Calculations on an O atom (bonded to 1 In and 3 Zn; 2.50 Å from the defect) at interstitial H (charge -1; as a hydroxyl; nearest metals Zn at 2.3 Å, In at 2.5 Å, Zn at 2.6 Å, In at 2.8 Å and In at 2.8 Å) in amorphous 2:1:3 indium-gallium-zinc oxide with HSE06 on r2SCAN geometries (remark: such values missed their lab check; a learned potential made the glass; it may ionize in a larger cell; metals trap two of the electrons, and in HSE06 such forms are almost never as stable as charge +1) yield a ¹⁷O QCC (C_Q) of 2.63 MHz.
Calculations on the Fe–Li complex (Fe_Ga–Li_i) in GaN (charge 0, spin 2, about Cs symmetry, nucleus: Ga with 4 N at 1.91 to 1.97 Å, 3.19 Å from the atom with the most spin) with PBEsol on HSE06 geometries (remark: the isotropic part lacks core polarization) yield an A_iso(⁶⁹Ga) of 13.7 MHz and a ⁶⁹Ga anisotropic hyperfine parameter b (A∥ = a + 2b) of 0.98 MHz.
Calculations on a single O atom inserted into amorphous Ru72B28 (avg. over cells, w/o tunneling) with r2SCAN + harmonic transition-state theory (remark: not checked against measurements; a most stable site has a host atom moved to another place, and a lower one may have been missed; an unconverged hop may be higher; leaves out a cell with no converged saddle; for H in metallic glasses such barriers are mostly above the measured ones; a learned potential made the glass; may be off by several orders of magnitude) yield a decadic logarithm of the 25 °C diffusion constant in m²/s of -36.4, a decadic logarithm of the 100 °C diffusion constant in m²/s of -30.5 and a decadic logarithm of the 400 °C diffusion constant in m²/s of -20.0.
Calculations on gaseous V(NHMe)4⁻ (triplet, anion of: tetrakis(methylamido)vanadium) with r2SCAN-D4//ωB97X-D3(BJ) (remark: the singlet is spin-contaminated, so the true gap is probably about twice this) yield a ΔE_elec(singlet − triplet) of 0.39 eV.
With r²SCAN, we obtain for the C–C complex (CS–CS) in 2H-MoS2 (2H polytype, at the measured lattice, charge 0, D3h symmetry, local vibrational mode: the 5th highest of 5, mostly of atoms other than the defect's C and C, in a phonon gap) (remark: its lab check passed, but had no case like this) a change in harmonic wavenumber when both of the defect's carbon-12 atoms are replaced by carbon-13 of -0.5 cm-1.
Calculations on the La–N complex (LaZr–NO) in monoclinic ZrO2 (charge 0, at a 4-fold site of O, C1 symmetry, atom: the defect's N, with 1 O, 3 Zr and 1 La as neighbours) with r²SCAN yield an on-site IFC along the stiffest principal axis (rest of the lattice fixed) of 23.4 eV/Å², an on-site force constant along the intermediate principal axis (all other atoms fixed) of 21.5 eV/Å² and a minimum principal value of the onsite force-constant tensor Φ_ii (all other atoms clamped) of 9.86 eV/Å².
Calculations on tetragonal (P42/nmc) Hf0.5Zr0.5O2 with Mg on 3.12% of the cation sites and Ta on 6.25% of the cation sites (stress-free, one quasi-random Zr15Hf14Ta2MgO64 cell) with GGA-PBEsol (remark: the same calculation in r2SCAN+rVV10 missed its lab check; the tetragonal cell is distorted, and is tetragonal only on average) yield a total energy relative to the ferroelectric orthorhombic phase (Pca21) of 44.2 meV per formula unit.
With PBEsol on HSE06 geometries, we obtain for Al on Hf's site next to F on O's site in HfZrO4 (Pc) (polar orthorhombic phase, Hf and Zr in alternate (001) planes, charge -1, spin 1/2, on the O site with 2 Hf and 1 Zr at a mean 2.11 Å, about C1 symmetry, nucleus: Zr with 6 O at 2.05 to 2.25 Å and 1 F at 2.56 Å, with the most spin) (remark: hardly checked against measurements for such a metal; the orbital term is left out, and may be large; the isotropic part lacks core polarization) a ⁹¹Zr dipolar hyperfine term T (A∥ = a_iso + 2T) of -14.0 MHz.
With r2SCAN on r2SCAN+rVV10 geometries, we obtain for a Cl atom (bonded to In of the surface) of reacted HCl (split into Cl (on In) and H (on As)) on clean In0.5Ga0.5As(110) (θ = 0.69 nm⁻²) (remark: the alloy is an ordered stand-in; other products may be lower) a net Bader charge of the chlorine atom in the ground state of -0.67 e, a Bader charge on Cl in the core-hole state, including the charge of the hole of 0.04 e and an increase in the adsorbate's Bader electron population with the core hole (an overestimate of the charge transfer) of 0.30.
Calculations on the gas-phase protolysis SiH(N(CH3)2)3 + N2H4 → SiH(N(CH3)2)2(NHNH2) + HN(CH3)2 with ωB97X-D3(BJ) yield a Si–N bond distance (reacting bond, first reactant) of 1.72 Å, a Mayer bond order of the reacting Si-N bond in the first reactant of 1.14, a Hirshfeld charge of Si in the first reactant of 0.41 e, a R_H–N (reacting bond in reactant 2) of 1.02 Å and a H-N Mayer BO (reacting bond, reactant 2) of 0.99.
With binary-encounter-Bethe (BEB) theory on Hartree-Fock orbitals with an ωB97M-V threshold, we obtain for gaseous LaH(NMe2)2 (name: bis(dimethylamido)hydridolanthanum) (remark: not checked against measurements) a Maxwellian electron-impact ionization rate coefficient at T_e = 2 eV of 1.2e-15 m³/s, a Maxwellian electron-impact ionization rate coefficient at T_e = 3 eV of 7.3e-15 m³/s, a Maxwellian electron-impact ionization rate coefficient at T_e = 5 eV of 3.7e-14 m³/s and a Maxwellian electron-impact ionization rate coefficient at T_e = 10 eV of 1.7e-13 m³/s.
With LDA on rescaled PBEsol geometries, we obtain for cubic Ni(775) (Fm-3m) (miscut from (111), without reconstruction) (remark: not checked against measurements) a work function Φ of 5.31 eV. Experimentally, Ni (A1 (fcc), Fm-3m) has a work function of 5.01 eV (photoelectric emission).
With binary-encounter-Bethe (BEB) theory on G0W0 levels//ωB97X-D3(BJ), we obtain for gaseous GaMe(SMe) (name: (methanethiolato)(methyl)gallium) (remark: not checked against measurements) a Maxwellian electron-impact ionization rate coefficient at T_e = 2 eV of 8.3e-16 m³/s, a Maxwellian electron-impact ionization rate coefficient at T_e = 3 eV of 5e-15 m³/s, a Maxwellian electron-impact ionization rate coefficient at T_e = 5 eV of 2.6e-14 m³/s and a Maxwellian electron-impact ionization rate coefficient at T_e = 10 eV of 1.2e-13 m³/s.
Calculations on the Lu–S complex (LuHf–SO) in monoclinic HfO2 (charge state -1, at the O site coordinated by 3 Hf at 2.04–2.14 Å) with r²SCAN yield a Q_Hf (Bader, single atom at r = 4.0 Å from the defect centre) of 2.64 e.
With r2SCAN-D4/SMD//B3LYP-D4, we obtain for Si–Si bond cleavage in the silicon cluster model SiH(OH)2-SiH3 by HF2⁻ in the presence of NH4⁺ in aqueous solution (reactants plus 3 explicit H2O, preformed etchant complex conc. 1 M, associative mechanism) (remark: this method missed its lab check) a maximum Gibbs energy rise from the reactants or any minimum to a later transition state at 25 °C of 55.5 kJ/mol and a log10 of the Eyring rate constant per bond (s⁻¹) at 25 °C and 1 M preassociated etchant of 3.1.
With r²SCAN, we obtain for an O atom (bonded to 2 In and 1 Ga; 3.10 Å from the defect) at an O vacancy holding one H (charge +1; as H on metal; the missing O was bonded to 1 In and 2 Ga; nearest metals Ga at 1.8 Å, Ga at 2.0 Å, In at 2.6 Å, In at 3.3 Å and In at 3.3 Å) in amorphous indium gallium oxide with an atomic In:Ga ratio of 2:1 (remark: such values missed their lab check; a learned potential made the glass) a ¹⁷O QCC (C_Q) of 5.20 MHz and a η (EFG) of 0.86.
Calculations on the aqueous cleavage of the Ge-Ge bond of GeH2-Ge on an edge of a ten-atom cage cut from germanium and capped with H, as on a (100) face (a cluster model of germanium) by HF2⁻ (1 M etchant, +3 explicit H2O, direct reaction, no adduct formed) with PBE0-D3(BJ)/SMD//B3LYP-D4 (remark: this method missed its lab check; rough, as its top isn't a saddle; ωB97M-V's barriers for Ge and SiGe are far above those from measured etch rates) yield a maximum Gibbs energy rise from the reactants or any minimum to a later transition state at 25 °C of 148.9 kJ/mol and a decadic logarithm of the Eyring–Polanyi rate per bond in s⁻¹ at 25 °C with etchant at 1 mol dm⁻³ of -13.3.
With binary-encounter-Bethe (BEB) theory on G0W0 levels//ωB97X-D3(BJ), we obtain for gaseous ZrCp(NH2)2 (name: diamido(cyclopentadienyl)zirconium) (remark: not checked against measurements) a total electron impact ionisation cross-section at 50 eV of 23.2 Å², a total electron impact ionisation cross-section at 70 eV of 24.1 Å², a total electron impact ionisation cross-section at 100 eV of 23.2 Å², a total electron impact ionisation cross-section at 200 eV of 18.2 Å², a total electron impact ionisation cross-section at 500 eV of 10.6 Å² and a total electron impact ionisation cross-section at 1000 eV of 6.37 Å².
Calculations on MgZnO2 (Pmc2₁) containing 6.6×10²⁰ cm⁻³ Ce dopants on Mg sites (Ce occupancy of 3.12% of the Mg sites) (ordered alloy, periodic array of neutral dopants, at the undoped r2SCAN lattice, site symmetry m) with r²SCAN (remark: not checked against measurements) yield an average distance from Ce to its nearest neighbors of 2.234 Å, a length of the shortest bond to cerium of 2.223 Å, a max. Ce NN distance of 2.266 Å, a shift of Ce away from its nominal lattice site of 0.08 Å, a net magnetisation per impurity atom of 1.01 μB and an average first-shell distance around the replaced atom in the undoped lattice of 1.964 Å.
Calculations on a Zn atom (bonded to 4 O; 3.32 Å from the defect) at an O vacancy with one H 2.7 Å away (charge -1; as H on metal; the missing O was bonded to 1 Ga and 2 Zn; the metals nearest to the vacant site are Ga at 1.4 Å, Zn at 1.8 Å, Ga at 2.9 Å, Zn at 3.4 Å and Ga at 3.7 Å) in a-InGaZnO4 at a low density of 5.53 g/cm³ with r²SCAN (remark: such values missed their lab check; a learned potential made the glass; metals trap two of the electrons, and in HSE06 such forms are almost never as stable as charge +1; the sign means little, as η is near 1) yield a ⁶⁷Zn NMR quadrupolar coupling parameter C_Q of 15.2 MHz and a η (EFG) of 0.94.
With PBEsol on HSE06 geometries, we obtain for Ga on Ge's site next to S on Ge's site in diamond-cubic Ge (Fd-3m) (at the measured lattice, charge 0, spin 1/2, about C3v symmetry, nucleus: Ge with 4 Ge at 2.45 to 2.46 Å, 2.45 Å from the atom with the most spin, mean of 6 alike) (remark: the cell is far too small for this state; sensitive to the k-mesh) a ∫(ρ↑ − ρ↓) dV over the atom's Voronoi cell of 0.012 electrons.
With r²SCAN, we obtain for the B primary knock-on atom (PKA) in cubic BN (F-43m) (single 35.7 eV recoil event in a 184-atom cell at 0 K, 4-fold N coordination, launched ~3° from [100] and 53° from the vector to a bonded neighbour, initial line of flight passing 0.2 Å from the B atom 3.6 Å ahead) (remark: not checked against measurements) a stored energy of the relaxed damage of 15.49 eV.
Calculations on the Ga_Al substitutional defect near the Al2O3/Al0.25Ga0.75N(0001) interface (0.9 Å into amorphous Al2O3 from interface 2 (N face, (000-1), of Al0.25Ga0.75N), site bonded to 1 N + 3 O) with TASK (remark: one site in one model; one charge is only metastable; the glass itself may hold the carrier; the same calculation in HSE06 missed its lab check) yield a defect transition level (+1/0) above E_V of Al0.25Ga0.75N of -0.93 eV.
Calculations on a Ta substitutional on Ga (TaGa) in GaAs (total spin moment of 0 μB in the +2 charge state and 1 μB in the +1 charge state) with DD-r2SCAN yield a mass-weighted lattice relaxation ΔQ between the +2 and +1 charge states of 1.34 amu^½ Å and a largest atom displacement on changing charge state, +2/+1 of 0.04 Å.